Calculated properties

r2SCAN on HSE06 geometries run on 4H-SiC, (O_i–F_C) defect complex, 4H polytype, charge 0, spin 1/2, on the quasi-cubic site of C, about Cs symmetry, nucleus: Si with 4 C at 1.88 to 1.89 Å, 2.91 Å from the atom with the most spin, mean of 2 alike (remark: probably depends on the cell's size; the isotropic part lacks core polarization) finished: isotropic ²⁹Si hyperfine parameter A_iso = -16.2 MHz, silicon-29 dipolar hyperfine coupling constant (A∥ − A_iso)/2 = -0.22 MHz
HSE06 hybrid DFT run on diamond cubic Si (#227), (Cr_i–Al_Si) defect complex, charge +1, spin 2, about Cs symmetry, nucleus: Si with 4 Si at 2.33 to 2.42 Å and 1 Cr at 2.53 Å, 2.53 Å from the atom with the most spin, mean of 2 alike (remark: the isotropic part lacks core polarization) finished: isotropic ²⁹Si hyperfine parameter A_iso = 7.69 MHz, silicon-29 dipolar hyperfine coupling constant (A∥ − A_iso)/2 = 0.90 MHz
DD-PBE0 on HSE06 geometries run on β-Si3N4, (V_N–Ti_Si) defect complex, charge 0, spin 1/2, on the N site with 3 Si at a mean 1.73 Å, about Cs symmetry, nucleus: Si with 4 N at 1.70 to 1.75 Å, 2.96 Å from the atom with the most spin, mean of 2 alike (remark: the isotropic part lacks core polarization) finished: isotropic ²⁹Si hyperfine parameter A_iso = -14.7 MHz, silicon-29 dipolar hyperfine coupling constant (A∥ − A_iso)/2 = -0.86 MHz